DFT results

At the HSE06+D3(BJ) level, C<sub>18</sub>H<sub>12</sub>Cl<sub>4</sub> (space group P-1) (remark: doubtful: the cell isn't fully relaxed) shows a theoretical min. direct gap of 2.128 eV and an orientationally averaged effective hole mass (harmonic average) of 0.882 m₀.
According to HSE06, Al1 La1 O4 Sr1 (space group I4mm) has a theoretical min. direct gap of 4.791 eV.
According to B3PW91, C<sub>8</sub>H<sub>6</sub>F<sub>3</sub>NO (space group P-1) (at a pressure of 1.5 GPa) has a theoretical min. direct gap of 4.730 eV.
At the HSE06 level, K3 Si1 Te3 (space group C2/m) shows a theoretical min. direct gap of 2.933 eV.
At the HSE06 level, Ag2 Ge1 Hg1 S4 (space group I-42m) shows a theoretical min. direct gap of 1.309 eV.
According to PBEsol, Na2 O4 Te1 (space group I4/mmm) has a theoretical min. direct gap of 1.867 eV.
According to r2SCAN, Al1 As2 In2 P1 (space group Pm) has a theoretical min. direct gap of 0.921 eV.
According to DD-RSH-CAM, S1 Se1 Te2 Zn4 (space group Aem2) has a theoretical min. direct gap of 2.587 eV.
According to B3LYP, brannerite CdV<sub>2</sub>O<sub>6</sub> has a theoretical min. direct gap of 3.852 eV.
At the PBEsol level, As1 S3 Sc3 (space group Cm) shows a theoretical min. direct gap of 1.923 eV.
At the PBEsol+D3 level, Cl6 N1 S2 Sb1 (space group Immm) (at a pressure of 4 GPa) shows a theoretical min. direct gap of 1.118 eV.
According to B1WC, beta-KrF<sub>2</sub> has a theoretical min. direct gap of 5.158 eV.